DFT results

formula; space group; method; formation energy [eV/atom]
Sn₂ThO₄; #139; r2SCAN; -2.5
Mg4FeO5; R-3m; r2SCAN+U; -2.7
TaScO₄; #18; r2SCAN; -3.4
MoSbF₈; #12; r2SCAN+U; -2.4
Au₉Rb₄; #166; r2SCAN; -0.3
CdTl₂Br₄; #132; r2SCAN; -1.0
NiLa₂CaO₆; #36; r2SCAN+U; -2.7
Au₃Cs₃As₂; #166; r2SCAN; -0.6